Relaxed structures from a DFT study of interstitial H near the interface of SiO2 on Si0.5Ge0.5(001) strained to Si

They can include metastable forms and reference structures, such as a clean host or a free molecule. Learned potentials proposed many of the starting structures, and made any amorphous part.

A periodic cell (Ge88H13O138Si178, charge -1), relaxed in HSE06:
417
Lattice="10.8886 10.8886 0 -10.8886 10.8886 0 0.5626 0.159 30.5215" pbc="T T T"
O 2.847 8.304 0.106
Si 2 6.866 0.158
O -8.022 8.15 0.16
O -2.512 2.677 0.303
O -2.508 13.546 0.276
Si -6.944 9.305 0.647
Si 3.939 9.384 0.632
Si 4.399 15.033 0.645
Si 1.701 17.959 0.607
Si -9.559 12.098 0.712
Si 1.333 12.126 0.735
Si -6.465 15.046 0.683
Si -1.439 3.805 0.841
Si -3.336 7.347 0.786
Si -1.634 9.06 0.786
Si -3.582 12.396 0.779
Si 7.29 12.432 0.78
Si -3.392 18.231 0.794
Si -1.752 19.99 0.764
Si -1.448 14.662 0.864
Ge 0.317 8.059 1.821
Si 2.818 5.414 1.895
Ge -5.242 8.212 1.942
Ge 5.608 8.241 1.946
Si 2.811 16.281 1.894
Si -2.549 5.502 2.038
Si -8.075 10.856 2.025
Si -2.584 16.374 2.024
Ge 0.134 19.108 1.974
Si -2.563 10.782 2.11
Si 8.29 10.822 2.133
Si 2.806 10.878 2.051
Ge -5.15 13.645 2.057
Ge 5.717 13.677 2.063
Ge 0.144 2.658 2.15
Ge 0.104 13.512 2.195
Ge -6.667 6.767 3.317
Ge 4.201 6.782 3.323
Si 1.562 4.09 3.402
Ge -1.11 6.834 3.398
Si -9.396 9.534 3.44
Si 1.461 9.49 3.387
Ge -6.668 12.269 3.373
Ge 4.211 12.286 3.383
Si 1.538 14.961 3.403
Ge -1.178 17.674 3.444
Si -3.86 4.155 3.474
Si -3.986 9.543 3.477
Si 6.881 9.551 3.484
Ge 9.647 12.18 3.542
Si -3.875 15.026 3.484
Ge -1.271 12.142 3.575
Ge -5.318 5.432 4.837
Ge 0.176 5.399 4.84
Si -8.007 8.166 4.757
Si -2.557 8.181 4.784
Si 2.869 8.191 4.752
Si -7.999 13.648 4.804
Si 2.885 13.657 4.816
Ge -5.328 16.33 4.828
Si -2.586 19.081 4.804
Si -2.56 2.765 4.858
Ge 0.166 10.781 4.905
Ge -5.342 10.884 4.863
Ge 5.538 10.899 4.873
Si -2.568 13.646 4.869
Ge 0.179 16.277 4.856
Ge 0.151 21.703 4.92
Ge -3.894 6.82 6.22
Ge 1.58 6.802 6.213
Si -6.723 9.51 6.217
Si 4.157 9.515 6.218
Ge 1.546 12.249 6.224
Ge -9.331 12.258 6.233
Ge 6.975 12.275 6.249
Si -6.689 14.98 6.234
Si 4.199 14.983 6.242
Ge -3.909 17.701 6.231
Ge 1.577 17.69 6.224
Si -1.213 4.074 6.25
Si -1.271 9.489 6.264
Ge -3.924 12.268 6.255
Si -1.22 14.952 6.26
Si -1.274 20.383 6.266
Si -2.574 5.403 7.623
Ge -5.305 8.206 7.627
Ge 0.151 8.162 7.628
Ge 5.575 8.213 7.629
Si -8.035 10.844 7.635
Si -2.588 10.858 7.65
Si 2.85 10.851 7.636
Si -2.575 16.292 7.627
Ge 0.149 19.057 7.631
Ge 0.16 2.739 7.66
Si 2.879 5.42 7.651
Si 8.299 10.864 7.653
Ge 0.162 13.622 7.662
Ge -5.304 13.661 7.65
Ge 5.59 13.66 7.65
Si 2.881 16.309 7.66
Si 1.553 4.074 9.049
Ge -1.233 6.771 9.032
Si -3.934 9.54 9.048
Si 1.514 9.517 9.035
Si 6.953 9.54 9.049
Ge -6.702 12.251 9.017
Ge 4.187 12.252 9.016
Ge -1.234 17.66 9.034
Si 1.516 20.406 9.039
Ge 4.208 6.814 9.065
Ge -1.253 12.24 9.07
Ge 9.639 12.243 9.071
Si -3.898 14.975 9.052
Si 1.552 14.959 9.051
Si 6.993 14.978 9.051
Ge 4.212 17.705 9.068
Ge 0.156 5.384 10.45
Si -2.589 8.167 10.398
Si 8.299 8.168 10.4
Ge -5.326 10.893 10.445
Ge 5.562 10.893 10.445
Si -8.002 13.631 10.45
Ge 0.156 16.273 10.45
Si 2.849 8.209 10.457
Ge 0.145 10.837 10.465
Si -2.587 13.643 10.478
Si 2.889 13.632 10.451
Si 8.302 13.644 10.479
Ge -5.273 16.306 10.464
Ge 5.617 16.304 10.466
Si 2.85 19.097 10.46
Ge 0.146 21.727 10.468
Si -1.288 9.484 11.809
Si 9.602 9.484 11.81
Si -6.722 9.581 11.847
Si 4.166 9.579 11.846
Ge 1.566 12.234 11.849
Si -1.225 4.073 11.874
Si 4.227 4.074 11.855
Ge -3.877 6.808 11.871
Ge 1.544 6.775 11.855
Ge -9.322 12.236 11.852
Ge -3.971 12.288 11.884
Ge 6.918 12.287 11.884
Si -1.226 14.962 11.874
Si 4.227 14.963 11.857
Ge -3.877 17.696 11.87
Ge 1.544 17.662 11.857
Ge 0.177 2.723 13.249
Ge 0.067 8.12 13.211
Ge -5.313 8.243 13.188
Ge 5.576 8.243 13.188
Si -2.656 10.801 13.176
Si 8.233 10.8 13.178
Ge 0.178 13.611 13.245
Ge 0.067 19.007 13.213
Si -2.541 5.413 13.288
Si 2.922 5.405 13.257
Si -8.019 10.887 13.325
Si 2.87 10.886 13.324
Si -2.541 16.302 13.288
Si 2.921 16.293 13.259
Ge -5.335 13.685 13.373
Ge 5.554 13.683 13.373
Ge -1.273 12.138 14.502
Ge 9.614 12.137 14.504
Si 1.594 4.062 14.637
Ge 4.265 6.853 14.625
Si 1.463 9.448 14.553
Si 1.593 14.947 14.637
Ge 4.263 17.743 14.624
Si 1.463 20.336 14.554
Si -3.978 9.535 14.654
Si 6.912 9.532 14.655
Si -3.868 15.034 14.734
Si 7.02 15.033 14.733
Ge -1.25 6.782 14.761
Ge -6.722 12.286 14.827
Ge 4.166 12.284 14.828
Ge -1.25 17.668 14.764
Si 0.052 10.721 15.864
Si 0.053 21.61 15.864
Si 2.8 8.17 15.97
Si -2.514 13.544 15.954
Si 8.373 13.545 15.955
Si 2.8 19.058 15.972
Ge 0.25 5.378 16.07
Ge -5.07 5.714 16.113
Ge 5.822 5.716 16.117
Si -2.643 8.234 16.077
Si 8.245 8.232 16.081
Ge 0.249 16.261 16.07
Si 3.01 2.994 16.218
Ge -5.266 10.879 16.168
Ge 5.623 10.877 16.167
Si 3.007 13.879 16.22
O 1.083 0.872 16.597
O 1.079 11.76 16.601
Si -0.807 3.608 17.225
Si -0.809 14.493 17.231
Si 4.232 4.602 17.349
Si 4.229 15.489 17.346
Si 1.83 6.574 17.382
Si -6.904 9.603 17.358
Si 3.984 9.602 17.357
Si -1.459 9.748 17.352
Si 9.43 9.748 17.353
Si -3.57 12.053 17.406
Si 7.317 12.052 17.407
Si 1.828 17.459 17.381
Si 0.803 2.006 17.718
O 2.293 2.659 17.708
Si 0.801 12.89 17.728
O 2.29 13.545 17.712
Ge -3.954 7.179 17.778
Ge 6.937 7.179 17.79
O 3.071 5.636 17.899
O -2.469 10.934 17.898
O 8.419 10.933 17.898
O 3.07 16.523 17.898
H -7.814 10.563 18.04
H 3.074 10.564 18.037
H -1.236 4.013 18.575
O -5.869 14.859 18.626
H -1.246 14.905 18.576
O 5.018 14.855 18.621
O 1.104 7.199 18.697
O -0.895 8.947 18.669
O -4.075 12.904 18.703
O 6.81 12.899 18.706
O 1.098 18.08 18.695
O -0.897 19.833 18.669
Si -5.559 8.551 18.898
Si 5.328 8.554 18.9
O 0.331 1.241 19.06
O 0.336 12.119 19.07
O -3.338 4.472 19.406
Si -0.251 7.666 19.429
Si -4.566 14.288 19.378
Si 6.326 14.29 19.371
O -3.344 15.362 19.431
Si -0.252 18.553 19.431
O -1.291 6.411 19.463
O -1.295 17.302 19.482
Si -2.87 6.021 19.645
O -4.956 9.84 19.739
O 5.924 9.85 19.736
Si -2.874 16.91 19.669
O -6.147 7.534 20.05
O 4.743 7.54 20.056
Si 0.045 1.253 20.643
Si 0.048 12.133 20.654
O 0.162 8.145 20.915
O -5.042 13.978 20.873
O 5.857 13.999 20.873
O 0.173 19.041 20.911
O -1.541 12.081 21.014
O 9.345 12.079 21.004
O 0.677 2.615 21.202
O -3.137 6.316 21.23
Si -5.245 10.404 21.233
Si 5.643 10.413 21.231
O -10.176 10.788 21.246
O 0.69 13.492 21.207
O 0.704 10.776 21.264
O -6.244 11.667 21.292
O 4.661 11.688 21.297
O -3.135 17.203 21.257
O -7.624 13.854 21.524
O 3.276 13.871 21.533
Si -6.318 7.668 21.658
Si 4.567 7.682 21.663
Si -6.169 13.221 21.739
Si 4.734 13.242 21.743
O -3.845 10.905 21.835
O 7.052 10.889 21.831
O 1.615 4.968 21.936
Si 0.037 9.433 21.883
O 1.602 15.854 21.948
Si 0.056 20.334 21.872
O 3.049 7.276 22.028
O 3.053 18.152 22.026
Si 1.798 3.35 22.092
O -5.941 9.195 22.066
O 4.933 9.213 22.064
O -1.546 9.707 22.106
O 9.365 9.713 22.115
Si -2.29 11.141 22.114
Si 8.604 11.14 22.11
Si 1.803 14.237 22.098
O -5.35 6.671 22.468
O 5.54 6.698 22.48
Si -3.851 6.119 22.675
Si -3.864 17.002 22.696
Si 2.344 6.081 22.857
Si 2.342 16.966 22.861
O -3.877 4.568 23.155
O -3.919 15.446 23.152
O 0.742 9.145 23.294
O -5.666 13.402 23.266
O 5.243 13.427 23.267
O 0.79 20.051 23.27
O 8.742 11.834 23.549
O 1.548 2.822 23.591
O -2.141 11.824 23.559
O 1.557 13.699 23.595
O 3.491 5.271 23.655
O 3.481 16.142 23.657
O -3.148 7 23.835
O 1.336 6.694 23.948
O -3.165 17.842 23.889
O 1.351 17.597 23.959
Si -4.686 14.378 24.109
Si 6.232 14.395 24.11
H 1.976 3.242 24.343
H 1.994 14.114 24.343
Si 0.66 8.058 24.482
Si 0.667 18.969 24.459
O -0.857 7.72 24.837
O -0.865 18.65 24.757
O -3.664 13.446 24.935
O 7.237 13.45 24.945
Si -2.786 12.091 25.006
Si 8.107 12.088 25.003
Si 3.928 5.109 25.192
Si -2.323 7.219 25.212
O -5.561 15.206 25.185
O 5.357 15.242 25.174
Si 3.937 15.996 25.188
Si -2.292 18.114 25.224
O -3.7 10.81 25.431
O 7.193 10.806 25.428
O 2.734 4.213 25.83
O 1.394 8.632 25.778
O 2.771 15.074 25.843
O 1.353 19.55 25.778
O 4.09 6.549 25.88
O 4.059 17.451 25.86
O -2.261 5.79 25.984
O -1.556 12.331 26.021
O 9.349 12.303 26.01
O -2.131 16.718 26.039
O -2.961 8.37 26.164
O 7.97 8.38 26.177
O -5.468 8.843 26.216
O 5.455 8.825 26.237
Si -4.023 9.567 26.429
Si 6.891 9.563 26.436
H -8.072 10.631 26.383
H 2.865 10.595 26.371
O 0.762 2.689 26.699
O 0.782 13.554 26.669
Si -6.353 7.678 26.932
Si 2.171 9.437 26.945
Si -8.756 9.462 26.944
Si 4.578 7.654 26.96
Si -0.735 2.226 27.147
Si 2.02 3.601 27.148
Si 2.054 14.426 27.14
Si -0.713 13.112 27.15
O -1.574 3.586 27.444
Si -1.981 5.16 27.451
O -7.655 8.414 27.548
O -1.494 14.5 27.484
Si -1.882 16.079 27.508
O 3.271 8.395 27.563
O -4.002 10.2 27.923
O 6.929 10.201 27.928
O 3.136 13.478 27.868
O -7.763 13.579 27.888
O 5.223 15.099 27.924
O -5.487 6.878 28.049
O 1.11 9.962 28.045
O -5.562 15.069 27.962
O 1.569 4.828 28.073
O -0.779 6.026 28.108
O 5.48 6.857 28.052
O 1.643 15.631 28.118
O 1.081 20.852 28.066
O 5.449 12.402 28.245
O -0.658 16.915 28.196
O -3.329 5.328 28.314
O -5.525 12.372 28.305
O -3.242 16.249 28.347
O -0.53 12.056 28.367
O 10.335 12.067 28.377
Si 4.584 13.733 28.534
Si -6.311 13.76 28.571
Si -4.822 16.352 28.647
Si 5.991 16.364 28.61
Si 0.489 5.577 29.016
Si -4.735 11.142 29.02
Si 6.204 11.174 29.001
Si 0.158 10.759 29.083
Si 11.007 10.766 29.089
Si 0.608 16.409 29.078
H 3.42 6.285 29.687
O -0.931 9.748 29.723
O 9.91 9.739 29.704
O 1.157 6.826 29.762
O -5.784 10.222 29.843
O 1.444 17.59 29.797
H -3.084 7.234 29.886
O 5.139 10.315 29.853
H -3.101 18.149 29.883
O -3.634 11.809 29.983
O 7.307 11.845 29.959
O -0.056 4.48 30.061
O 4.453 14.027 30.119
O -6.468 14.072 30.147
O 0.019 15.37 30.148
H 2.515 2.21 30.218
O 5.743 16.288 30.212
H 2.498 13.212 30.305
O -5.034 16.251 30.254
O -9.955 11.223 30.4
O 1.002 11.255 30.359
